Computed values

- La4Ir3Zn (space group Pmm2): PET-OMat-S (machine-learned potential) bulk modulus 74 GPa
- Ta7W (space group Cmmm): PET-MAD-S 1.6 (machine-learned potential) bulk modulus 145 GPa
- TiRuRhTl (space group F-43m): DFT-LDA bulk modulus 216 GPa
- Pt5Cu (space group P4/mmm): hybrid DFT (HSE06) bulk modulus 245 GPa
- ordered Sn0.5Si2.5N4 (space group I-4): DFT (PBEsol) bulk modulus 235 GPa
- Nb2Au4Cd3 (space group P-3m1): PET-MAD-S 1.6 (machine-learned potential) bulk modulus 123 GPa
- TiMn2Cd (space group P4/mmm): MACE-MPA-0 (machine-learned potential) bulk modulus 100 GPa
- TlCuF3 (space group Pm-3m): MACE-MPA-0 (machine-learned potential) bulk modulus 67 GPa
- AlPd2Cu (space group P4/mmm): DFT-LDA bulk modulus 199 GPa
- BiCN2F (space group Cmcm): DFT (PBEsol) bulk modulus 76 GPa
- Pd4Ag5 (space group Immm), at the lattice parameters of Pd4Cu5: MACE-MPA-0 (machine-learned potential) bulk modulus 348 GPa
- TaPd2Ni (space group I4/mmm): DFT (r2SCAN) bulk modulus 235 GPa
- Cr2FeGaN (space group P4/mmm): DFT (PBEsol) bulk modulus 246 GPa
- CdZrSi2O7 (space group C2): MACE-MPA-0 (machine-learned potential) bulk modulus 135 GPa
- ordered La3Ga0.75Al0.25 (space group P4/mmm): DFT (PBEsol) bulk modulus 45 GPa
- dititanium carbide (Ti2C) (space group P-3m1): DFT (PBEsol) bulk modulus 141 GPa